DFT results

| Crystal | Space group | Functional | Result |
|---|---|---|---|
| Y$_2$AuAlO$_5$ | P31m, No. 157 | r²SCAN | crystal density 6.49 g/cm3; decomposition energy ΔE$_d$ (compound minus competing phases) 87 meV atom⁻¹; cohesive energy 6.32 eV per atom |
| PbV2O7 | P21 | r²SCAN+U | crystal density 4.09 g/cm3; decomposition energy ΔE$_d$ (compound minus competing phases) 53 meV atom⁻¹ |
| Ra$_2$S | P-3m1, No. 164 | r²SCAN+D4 | crystal density 5.43 g/cm3; decomposition energy ΔE$_d$ (compound minus competing phases) 145 meV atom⁻¹; electronic DOS g(E$_F$) 0.83 per eV per atom |
| GeW$_8$Se$_7$S$_8$ | P3m1, No. 156 | r²SCAN+D4 | crystal density 8.37 g/cm3; decomposition energy ΔE$_d$ (compound minus competing phases) 108 meV atom⁻¹ |
| SrCdGe | Pnma, No. 62 | r²SCAN+rVV10 | crystal density 5.99 g/cm3; decomposition energy ΔE$_d$ (compound minus competing phases) -45 meV atom⁻¹; cohesive energy 3.02 eV per atom; electronic DOS g(E$_F$) 0.10 per eV per atom |
| Ti$_3$AlSi$_2$ | Pnma, No. 62 | r²SCAN | crystal density 4.07 g/cm3; cohesive energy 5.14 eV per atom; electronic DOS g(E$_F$) 0.664 per eV per atom |
| ZnGa$_5$TiN$_7$ | P1, No. 1 | r²SCAN | crystal density 5.75 g/cm3; decomposition energy ΔE$_d$ (compound minus competing phases) 34 meV atom⁻¹; cohesive energy 4.58 eV per atom |
| Ba$_4$Cu$_3$O$_6$F$_2$ | I4/mmm, No. 139 | r²SCAN+U | crystal density 6.01 g/cm3; decomposition energy ΔE$_d$ (compound minus competing phases) 81 meV atom⁻¹ |
| LiCuP$_6$O$_{16}$ | P1, No. 1 | r²SCAN+rVV10 | crystal density 3.03 g/cm3; decomposition energy ΔE$_d$ (compound minus competing phases) 52 meV atom⁻¹; cohesive energy 5.12 eV per atom |
| MoPo$_2$O$_7$ | P2$_1$/c, No. 14 | r²SCAN | crystal density 7.12 g/cm3; decomposition energy ΔE$_d$ (compound minus competing phases) 1 meV atom⁻¹; cohesive energy 4.47 eV per atom |
| Zr$_6$C$_5$ | C2/m, No. 12 | r²SCAN | crystal density 6.39 g/cm3; decomposition energy ΔE$_d$ (compound minus competing phases) -15 meV atom⁻¹; cohesive energy 7.54 eV per atom; electronic DOS g(E$_F$) 0.23 per eV per atom |
| Mg4InGa7Te16 | P1 | r²SCAN | crystal density 4.94 g/cm3; cohesive energy 2.93 eV per atom |